DFT results

Crystal & Case & Functional & Remark & Conduction-band effective mass [mₑ] \\
\hline
rhombohedral Ba$_2$BiTaO$_6$ & -1.6% axial strain in the [11$\bar{2}$0] direction & DFT-PBEsol & doubtful: the cells may differ in a second way, such as a distortion that only some of them made, so their differences needn't come from the stated change & 0.47 \\